Simulation summary

KBaVO₄ (potassium barium vanadium oxide) (space group Pnma) was studied in PBE0, where its calculated smallest direct band-gap energy E_g,dir equals 6.55 eV and its ρ_calc equals 4.03 g/cm^3.